Calculations on Cu substituting for Zn (site 3 of 5) in Ca2Zn7In in C222 (1 in 21) with HSE12s yield a density of states within about 0.4 eV of the Fermi level of 0.377 states/eV per atom.